First-principles data

Q: What does HSE06 on r²SCAN geometries give for an In atom (bonded to 5 O at 2.04 to 2.44 Å) in amorphous multicomponent oxide with In, Ga and Zn cations in a mole ratio of 1:4:1 (defect-free, quenched sample 6) (remark: such values missed their lab check, which had only other elements; a learned potential made the glass)?
A: The ¹¹⁵In C_Q is -298 MHz.

Q: What does r²SCAN give for the Be_{Ga}-O_{N} associate in wurtzite gallium nitride [P63mc, No. 186] (charge 0) (remark: such values missed their lab check)?
A: The mean initial-state N 1s binding energy shift of 3 atoms at 2.3 Å from the defect centre, relative to the pristine crystal is -0.37 eV, the initial-state ΔEB(N 1s), defective minus perfect crystal, for a single atom 4.1 Å from the defect centre (lower signed value of 2 site types there) is -0.15 eV and the initial-state N 1s core-level binding energy shift relative to the pristine crystal, averaged over 3 atoms at 4.1 Å from the defect center (higher value of 2 inequivalent site types at that distance) is 0.09 eV.

Q: What does ωB97X-D3(BJ) give for the transition state of the gas-phase reaction Ru(cyclo[CHCHCHCHN])(EtCp) + Si(OH)3(Si(OH)3) → Ru(cyclo[CHCHCHCHN])(Si(OH)3) + Si(OH)3(cyclo[C(CH2CH3)CHCHCHCH]) (singlet path, step 1 of 2; second reactant: a molecular model of an oxygen vacancy, which is an Si-Si bond; surface modeled: silica)?
A: The distance between the Si and C atoms that become bonded in the reaction is 3.76 angstrom and the Si-C Mayer bond order (bond formed by the reaction) is 0.00.

Q: What does harmonic transition-state theory on rev-vdW-DF2 give for the reaction Hf(N(CH3)2)3(NH)* + H* → Hf(N(CH3)2)2(NH)* + HN(CH3)2* on Hf/N-terminated HfN(100) (remark: this method missed its lab check on barriers; a much lower path may exist)?
A: The lg(kf/s⁻¹) at 200 °C, site-normalised, unit coverages is -9.9, the lg(kf/s⁻¹) at 300 °C, site-normalised, unit coverages is -5.9, the lg(kf/s⁻¹) at 400 °C, site-normalised, unit coverages is -3.1 and the 300 °C reverse rate constant per site at unit coverages, log10(k/s⁻¹) is 4.3.

Q: What does r²SCAN molecular dynamics give for the recoil ejection of HfCl from the surface of reconstructed clean monoclinic HfO2(001) after O → 2 Cl replacement at a density of 2.8 per nm² (kick along the outward normal to the group HfCl as a whole with ligands that it shared with its neighbours, which has 4 Hf-O, 1 Hf-Cl and 1 Cl-Hf bonds to the surface and whose Hf lies 3.39 Å below the highest atom, 1.06 nm² cell at 0 K) (remark: not checked against measurements; may be off, as the trajectory didn't conserve energy well)?
A: The estimated final outward KE of escaped HfCl2O following a recoil of 17.78 eV is 2.29 eV.

Q: What does RPBE ΔSCF on r²SCAN+rVV10 geometries give for a surface Ti atom (bonded to 5 N, and to Si of the adsorbate; 0.1 Å below the adsorbate-free surface's top heavy atom; one of 2 alike) beside the adsorbed product of the step SiCl3* → SiCl2* + Cl* (earlier: Si2Cl6 dissociates at its bond to SiCl3; SiCl3 = trichlorosilyl) on clean (100) surface of TiN (coverage 0.86 per nm²) (remark: its lab check passed, but had no case like this; the program warned about the relaxation's electronic state; its calibration, in a metal, may not carry over; the product may have lower forms)?
A: The BE(Ti 2p3/2) relative to the Fermi edge with single-line experimental calibration is 454.66 eV.

Task: estimate the r²SCAN result for the P_{Si}-P_{Si} associate in zircon-type ZrSiO4 (in its lowest form at each charge) (remark: the pair may not be bound; not checked against measurements).
Answer: (2+/0) defect level above the top of the valence band 4.54 eV, pressure coefficient of the energy separation from the VBM up to the (+2/0) level 18 meV/GPa and ∂(E_CBM − ε(+2/0))/∂P 9 meV/GPa

Q: What does PBEsol on HSE06 geometries give for Co_{Al} in wurtzite aluminum nitride [P63mc, No. 186] (charge +1, spin 5/2, about C3v symmetry, nucleus: N with 1 Co at 1.90 Å and 3 Al at 1.92 Å, 1.9 Å from the atom with the most spin, mean of 4 alike)?
A: The ¹⁴N Fermi contact hyperfine constant is 4.59 MHz, the ¹⁴N anisotropic hyperfine constant b (A∥ = a + 2b) is 1.25 MHz, the ¹⁴N NQCC is 0.63 MHz and the spin density integrated over the atom's Voronoi cell is 0.374 electrons.

Q: What does r²SCAN give for O_{i} in TaSi2 (tantalum disilicide) [P6222, No. 180] (under 1 bar of O2, if no compound forms) (remark: not checked against measurements)?
A: The log10 of the equilibrium concentration of dissolved O in atoms per host atom at 100 °C is -4.0, the log10 of the equilibrium concentration of dissolved O in atoms per host atom at 400 °C is -4.3 and the log10 of the equilibrium concentration of dissolved O in atoms per host atom at 800 °C is -4.3.

Q: What does r²SCAN-D4//ωB97X-D3(BJ) give for the gas-phase dissociation MnCp(CO)(CNMe) → MnCp(CO) + CNMe (CNMe: methyl isocyanide) (remark: not checked against measurements; a ground state's spin is unsure)?
A: The bond cleavage energy at 0 K is 1.66 eV.

Task: estimate the binary-encounter-Bethe (BEB) theory on G0W0 levels//ωB97X-D3(BJ) result for gaseous In(C5Me5)Me (name: methyl(pentamethylcyclopentadienyl)indium) (remark: not checked against measurements).
Answer: Maxwellian-averaged ionization rate coefficient at an electron temperature of 2 eV 2.4e-15 m³/s, Maxwellian-averaged ionization rate coefficient at an electron temperature of 3 eV 1.3e-14 m³/s, Maxwellian-averaged ionization rate coefficient at an electron temperature of 5 eV 6.3e-14 m³/s and Maxwellian-averaged ionization rate coefficient at an electron temperature of 10 eV 2.8e-13 m³/s

Q: What does HSE06 give for Mn_{Hf} in HfZrO4 (HZO) [P21, No. 4] (an ordered alloy) (remark: this method missed its lab check on levels)?
A: The E_ZPL (electron capture, initial charge -1) is 3.01 eV, the relaxation energy E_rel (electron capture, initial charge -1) is 1.53 eV, the average phonon energy ⟨ħω⟩ for electron trapping at a defect of charge -1 is 68 meV, the lower limit of the Huang-Rhys parameter for electron capture at q = -1 is 22.5, the classical nonradiative multiphonon (NMP) barrier for electron capture in charge state -1 is 0.36 eV and the Eem (radiative e⁻ capture, initial charge -1) is 1.48 eV.

Task: estimate the PBEsol on HSE06 geometries result for an O vacancy (charge +2; 5.4 Å into the amorphous SiO2 from the interface; nearest its centre are Si at 2.0 Å, O at 2.0 Å and O at 2.4 Å) in a stack of heterostructure of SiO2 on 4H-SiC with (1-100) substrate orientation (remark: atoms' shifts narrowly missed their lab check; one small model of the interface).
Answer: defect-induced O 1s core-level binding-energy shift without final-state effects, for an individual atom 3.3 Å from the defect centre 1.47 eV, defect-induced O 1s core-level binding-energy shift without final-state effects, for an individual atom 3.7 Å from the defect centre 0.89 eV, initial-state Si 2p core-electron binding energy shift (ΔCEBE) induced by the defect on one atom lying 3.8 Å from its centre, the lower in value of 2 classes at that radius 0.98 eV and initial-state Si 2p core-electron binding energy shift (ΔCEBE) induced by the defect on one atom lying 3.8 Å from its centre, the higher in value of 2 classes at that radius 1.43 eV

Q: What does one-shot HSE06 on r²SCAN+rVV10 orbitals and geometries give for a freestanding ZrO2 membrane with (010) faces and 6 cation layers, derived from the polar oIII polymorph (Pca2_1) (polar axis c, with 1 NH3 taken up on each face per 27 Å² cell) (remark: not checked against measurements; the bare film is only metastable)?
A: The binding energy per adsorbed NH3 relative to the pristine film (negative for favorable binding) is -1.283 eV.

Task: estimate the RPBE ΔSCF on r²SCAN+rVV10 geometries result for an O atom (bonded to C, and to Cu of the surface; accepting an H bond from O) of intact adsorbed 2,2,6,6-tetramethyl-3,5-heptanedione (enol) on clean Cu(111) surface (coverage 0.67 per nm²) (remark: its lab check passed, but had no case like this).
Answer: BE(O 1s) relative to the Fermi edge with single-line experimental calibration 531.25 eV

Q: What does one-shot HSE06 on r²SCAN+rVV10 orbitals and geometries give for a freestanding ZrO2 membrane with (001) faces and 6 cation layers, derived from the polar oIII polymorph (Pca2_1) (polar axis c, 1×2 cell, with 2 × (OH⁻ added on the positive face and H⁺ added on the negative face), doped with 1 Mg for Zr and 1 O vacancy per 53 Å² cell, dopants in the outermost cation layer at the polarization's positive face) (remark: not checked against measurements; the doped film is only metastable; includes a lasting rearrangement of the host; sensitive to the arrangement of H; the k-mesh can miss a band edge)?
A: The ionisation energy of the positively polarised face is 6.91 eV, the ionization potential of the negatively polarized surface is 6.22 eV, the depth of the conduction band minimum below the vacuum level of the positive polar face is 2.16 eV, the electron affinity of the negative polar surface is 1.48 eV and the calculated bandgap energy (counting any surface states) is 4.74 eV.

Task: estimate the ωB97M-V//r²SCAN+rVV10 result for the reaction O-Co(EtCp)* + H2O → O-Co(OH)* + EtCpH (co-reactant's ligand exchange; following O-H* + Co(EtCp)2 → O-Co(EtCp)* + EtCpH; the grafted Co is bonded to one O and one OH of the surface) on α-cristobalite SiO2(101) with 4.9 single Si-OH groups per nm² (1.63 nm² cell) (remark: r2SCAN+rVV10 missed its lab check on barriers; a spin crossing wasn't calculated; its electronic state is in doubt).
Answer: activation energy from the adsorbed state 0.89 eV and energetic span δE, max(Ej − Ei) with state j after state i, desorption included 1.25 eV

Task: estimate the ωB97M-V//ωB97X-D3(BJ) result for cleavage of free AsCl2(NiPr2)⁺ into AsCl2 and NiPr2 with the charge remaining on AsCl2 (remark: not checked against measurements; the ion is at best metastable).
Answer: fragmentation energy at 0 K 3.14 eV

Task: estimate the ωB97M-V//ωB97X-D3(BJ) result for the gas-phase abstraction MoH2(EtCp)2 + CH3 → MoH2(cyclo[C(CH2CH2)CHCHCHCH])(EtCp) + CH4 (remark: this method missed its lab check on transition metals' reaction enthalpies).
Answer: H(products) − H(reactants) at 298 K -14.1 kJ mol⁻¹, reaction Gibbs free energy (T = 100 °C, p = 1 bar) -13.7 kJ mol⁻¹, reaction Gibbs free energy (T = 200 °C, p = 1 bar) -13.6 kJ mol⁻¹, reaction Gibbs free energy (T = 300 °C, p = 1 bar) -13.4 kJ mol⁻¹ and reaction Gibbs free energy (T = 400 °C, p = 1 bar) -13.2 kJ mol⁻¹

Q: What does LAK with a full core hole on r²SCAN geometries give for an O atom (of a hydroxyl; neighbours Zn at 2.00 Å (which has 4 O), In at 2.17 Å (6 O), In at 2.24 Å (6 O); H at 1.020 Å; 1.02 Å from the defect) at interstitial H (charge +1; as a hydroxyl; nearest metals Zn at 2.3 Å, Zn at 2.4 Å, In at 2.4 Å, Zn at 2.4 Å and In at 2.8 Å) in In-Zn-O in the amorphous phase (In:Zn at. ratio 1:2) (1 eV broadening, energy scale calibrated to ZnO's measured peak) (remark: not checked against measurements; a learned potential made the glass)?
A: The O K-edge absorption intensity at the top of peak 1 of 2 (as a cross section) is 0.76 Mb and the O K-edge absorption cross section at the 2nd of 2 peaks is 1.61 Mb.

Q: What does r²SCAN give for Rh (rhodium) [Fm-3m, No. 225] (in shear on (110) along [1-10], other stresses relaxed) (remark: not checked against measurements; run without spin, though a magnetic state lies lower at the highest stress; in r2SCAN an instability sets in before the peak)?
A: The engineering shear strain γm corresponding to the stress maximum is 22.5 %.

Task: estimate the r²SCAN+rVV10 result for Mg/Ge co-doped zinc-blende GaN (16.7% Mg and 16.7% Ge, as fractions of cation sites) (stress-free, one quasi-random Ga32Mg8Ge8N48 cell).
Answer: N effective coordination number 3.9 and average first-shell bond length of N 1.943 angstrom

Task: estimate the PBEsol on HSE06 geometries result for Zn_{Mg} in MgO (magnesium oxide) [Fm-3m, No. 225] (charge +1, spin 1/2, about D2h symmetry, nucleus: Zn with 6 O at 2.02 to 2.13 Å, part of the defect, 2.02 Å from the atom with the most spin) (remark: not a gapped ground state in this method).
Answer: spin density integrated over the atom's Voronoi cell 0.114 electrons

Q: What does HSE06-D3(BJ)//r²SCAN+rVV10 give for the reaction Ga(C2H5)* + F* + Zn(C2H5)2(g) → Ga(C2H5)2* + ZnF(C2H5)(g) at a top Ga atom (originally bonded to 5 F) on (01-12) GaF3 at the fivefold site (2.01 nm² cell) (remark: not checked against measurements; a state may be metastable)?
A: The ΔE_uptake of the ligand is 0.73 eV.